Calculated properties

one W atom on free-standing monolayer 1H-WS2 with a vacancy of one W and three of its S neighbours (cut from the upper face) | HSE06+rVV10 on r2SCAN+rVV10 geometries (remark: the same calculation in r2SCAN+rVV10 missed its lab check) | E_sheet + E_free atom − E_sheet+atom at the most stable site 9.58 eV | relative energy of the deepest site (zero: adatom on pristine sheet) -8.22 eV
Cr adatom on a free-standing 1T-HfS2 monolayer containing a single top-layer S vacancy | HSE06+rVV10 on r2SCAN+rVV10 geometries (remark: the same calculation in r2SCAN+rVV10 missed its lab check) | E_sheet + E_free atom − E_sheet+atom at the most stable site 2.55 eV | ΔETS for atom permeation, referenced to the gas-phase atom -0.27 eV | relative energy of the deepest site (zero: adatom on pristine sheet) -0.37 eV | ETS for penetration vs. adatom on the pristine sheet 1.92 eV
Cd adatom on freestanding h-BN monolayer with one B vacancy and 3 O substituents on its rim | HSE06+rVV10 on r2SCAN+rVV10 geometries (remark: the same calculation in r2SCAN+rVV10 missed its lab check) | E_sheet + E_free atom − E_sheet+atom at the most stable site 0.17 eV | ΔETS for atom permeation, referenced to the gas-phase atom 4.54 eV | relative energy of the deepest site (zero: adatom on pristine sheet) -0.01 eV | ETS for penetration vs. adatom on the pristine sheet 4.70 eV
one Pb atom on free-standing pristine graphene | HSE06+rVV10 on r2SCAN+rVV10 geometries (remark: the same calculation in r2SCAN+rVV10 missed its lab check) | E_sheet + E_free atom − E_sheet+atom at the most stable site 0.46 eV | ΔETS for atom permeation, referenced to the gas-phase atom 12.84 eV
Al [Fm-3m, No. 225], O_i–P_Al defect pair, supercell, N_sites = 108 | RPBE on rescaled r2SCAN geometries (remark: not checked against measurements; takes r2SCAN's k-mesh correction, which is too large for this functional) | binding energy of the lowest-energy configuration found (positive = attractive) 0.117 eV
one In atom on free-standing nanoporous graphene with a pore made by removing one carbon hexagon, its 6 rim atoms replaced by O | r2SCAN+rVV10 (remark: this method missed its lab check) | E_sheet + E_free atom − E_sheet+atom at the most stable site 1.21 eV | ΔETS for atom permeation, referenced to the gas-phase atom -1.20 eV | energy relative to bulk In at its deepest site 1.44 eV | energy at the through-sheet saddle point with respect to bulk indium 1.44 eV | relative energy of the deepest site (zero: adatom on pristine sheet) -0.27 eV | ETS for penetration vs. adatom on the pristine sheet -0.26 eV
one Au atom on free-standing pristine monolayer 1T-PtS2 | r2SCAN+rVV10 (remark: this method missed its lab check) | E_sheet + E_free atom − E_sheet+atom at the most stable site 1.39 eV | ΔETS for atom permeation, referenced to the gas-phase atom 1.17 eV | energy relative to bulk Au at its deepest site 2.42 eV | energy at the through-sheet saddle point with respect to bulk gold 4.99 eV
one Ir atom on a free-standing GaS monolayer missing one S atom from its upper face | rev-vdW-DF2 on r2SCAN+rVV10 geometries (remark: the same calculation in r2SCAN+rVV10 missed its lab check) | E_sheet + E_free atom − E_sheet+atom at the most stable site 7.61 eV | relative energy of the deepest site (zero: adatom on pristine sheet) -3.96 eV